At the r2SCAN+rVV10 level, a bixbyite lutetium oxide (100)/pyrochlore lanthanum stannate (100) stack shows a W_sep of 3.15 J/m^2.
As measured, Au on C (diamond) has a work of adhesion of 0.12 J/m² (liquid metal, contact angle). At the r2SCAN+rVV10 level, graphite-type carbon(0001) with a gold(001) overlayer (remark: this method failed its lab check) shows a W_sep of 0.49 J/m^2 and an interfacial work of adhesion (bounded above by 2γ of the metal) of 0.49 J/m^2.
According to r2SCAN+rVV10, a zircon-type tantalum borate (110)/monoclinic zinc metasilicate (100) stack has a W_sep of 0.56 J/m^2 and an interfacial dipole energy of 1.06 eV.
According to r2SCAN+rVV10, a rhombohedral Pt2Te3(0001)/cubic silicon(111) stack (remark: this method failed a lab check: work of separation) has a W_sep of 1.15 J/m^2.
At the r2SCAN+rVV10 level, Fm-3m Co2FeAl(110) on Fd-3m Mg2GeO4(110) (remark: this method failed a lab check: work of separation) shows a W_sep of 1.59 J/m^2.
According to r2SCAN+rVV10, P-62m TaN(10-10) on P63/mmc InSe(0001) (remark: this method failed a lab check: work of separation) has a W_sep of 1.10 J/m^2.
At the r2SCAN+rVV10 level, a tetragonal silver aluminum selenide (101)/chalcopyrite magnesium germanium phosphide (101) stack, coincidence cell 2 shows a W_sep of 0.87 J/m^2 and a dipole at the interface of 0.53 eV.
According to r2SCAN+rVV10, I-43d Sc4C3(110) on P-4m2 InGaAs2(100) [zincblende (110)] has a W_sep of 1.95 J/m^2.
According to r2SCAN+rVV10, P4/mmm TaRu(101) on I41md NbP(001) (remark: the work of separation and contact potential missed their lab checks) has a W_sep of 3.34 J/m^2, a shortest interfacial contact distance of 2.35 Å and a Φ(film) − Φ(substrate) of 0.12 eV.
At the r2SCAN+rVV10 level, P63/mmc NiSb(0001) on P63/m Si3N4(0001) (remark: this method failed a lab check: work of separation) shows a W_sep of 2.10 J/m^2.
At the r2SCAN+rVV10 level, rutile-type titanium dioxide (100) with a silver(001) overlayer (remark: this method failed a lab check: a work of adhesion's change between two substrates) shows a W_sep of 0.69 J/m^2, an interfacial work of adhesion (bounded above by 2γ of the metal) of 0.69 J/m^2 and a Young contact angle θ_Y of 118 degrees.
At the r2SCAN+rVV10 level, V(110) on LiTaO3(11−20) (lithium niobate structure) (remark: this method failed a lab check: a work of adhesion's change between two substrates) shows a W_sep of 2.56 J/m^2, an interfacial work of adhesion (bounded above by 2γ of the metal) of 2.56 J/m^2 and a Young contact angle θ_Y of 97 degrees.
At the r2SCAN+rVV10 level, Ia-3 In2O3(100) on R-3 MgPdF6(01-12) shows a W_sep of 0.86 J/m^2 and an interfacial dipole energy of -0.92 eV.
According to r2SCAN+rVV10, a chalcopyrite magnesium germanium phosphide (001)/chalcopyrite magnesium germanium arsenide (001) stack, coincidence cell 4 has a W_sep of 1.96 J/m^2 and a dipole at the interface of -0.06 eV.
At the r2SCAN+rVV10 level, a rhombohedral NaInSe2(10-14)/cubic copper tantalum selenide (100) stack shows a W_sep of 0.54 J/m^2 and an interfacial dipole energy of -0.74 eV.
At the r2SCAN+rVV10 level, a cubic thorium mononitride (110)/cuprite cuprous oxide (110) stack (remark: this method failed a lab check: work of separation) shows a W_sep of 4.41 J/m^2.
According to r2SCAN+rVV10, a tetragonal niobium phosphide (001)/monoclinic niobium diantimonide (20-1) stack (remark: the work of separation and contact potential missed their lab checks) has a W_sep of 1.73 J/m^2 and a Φ(film) − Φ(substrate) of -0.23 eV.
According to r2SCAN+rVV10, a trigonal tellurium(10-10)/tetragonal iron trigallide (101) stack has a W_sep of 1.50 J/m^2 and an interfacial dipole energy of 0.19 eV.
At the r2SCAN+rVV10 level, a cubic ZrMo2(100)/tetragonal tantalum arsenide (001) stack shows a W_sep of 3.09 J/m^2 and a Φ(film) − Φ(substrate) of -0.41 eV.
At the r2SCAN+rVV10 level, a cubic PtAl(111)/trigonal praseodymium oxyselenide (0001) stack (remark: this method failed a lab check: work of separation) shows a W_sep of 1.49 J/m^2.
At the r2SCAN+rVV10 level, CuZn(110) on C(0001) (graphite structure) (remark: this method failed its lab check) shows a W_sep of 0.41 J/m^2 and an interfacial work of adhesion (bounded above by 2γ of the metal) of 0.41 J/m^2.
At the r2SCAN+rVV10 level, rutile-type titanium dioxide (110) with an aluminum(001) overlayer (remark: this method failed its lab check) shows a W_sep of 1.34 J/m^2, an interfacial work of adhesion (bounded above by 2γ of the metal) of 1.34 J/m^2 and a Young contact angle θ_Y of 83 degrees.
According to r2SCAN+rVV10, an orthorhombic zinc orthostannate (001) [spinel (100)]/orthorhombic SrN6(001) stack has a W_sep of 0.73 J/m^2 and an interfacial dipole energy of -1.09 eV.
According to r2SCAN+rVV10, a cubic strontium oxide (100)/cubic copper tantalum selenide (100) stack has a W_sep of 0.74 J/m^2 and an interfacial dipole energy of -1.68 eV.
At the r2SCAN+rVV10 level, a tetragonal niobium arsenide (001)/rhombohedral Ba3W2O9(11-20) stack (remark: this method failed a lab check: work of separation) shows a W_sep of 0.39 J/m^2.
At the r2SCAN+rVV10 level, a Fe2P-type palladium silicide (10-10)/monoclinic strontium metasilicate (10-1) stack (remark: this method failed a lab check: work of separation) shows a W_sep of 0.97 J/m^2.
At the r2SCAN+rVV10 level, Cmc21 Si2N2O(100) on Pnma Ca2SiO4(010) shows a W_sep of 2.96 J/m^2 and an interfacial dipole energy of 1.66 eV.
According to r2SCAN+rVV10, a cubic tantalum carbide (100)/Fe2P-type palladium silicide (10-10) stack has a W_sep of 2.21 J/m^2, a shortest interfacial contact distance of 1.98 Å and a Φ(film) − Φ(substrate) of -1.00 eV.
At the r2SCAN+rVV10 level, a rhombohedral GST124(0001)/trigonal silica(10-10) stack shows a W_sep of 0.20 J/m^2, a shortest interfacial contact distance of 3.38 Å and an interfacial dipole energy of -0.01 eV.
According to r2SCAN+rVV10, a tetragonal tantalum phosphide (001)/monoclinic Ba3As14(010) stack (remark: this method failed a lab check: work of separation) has a W_sep of 1.30 J/m^2.
According to r2SCAN+rVV10, a rhombohedral barium hexafluorotitanate (01-12)/silica(100) [I-42d] stack has a W_sep of 0.84 J/m^2 and an interfacial dipole energy of -0.58 eV.
At the r2SCAN+rVV10 level, a tetragonal Sr4As2O(001)/trirutile-type magnesium bismuthate (100) stack shows a W_sep of 2.93 J/m^2.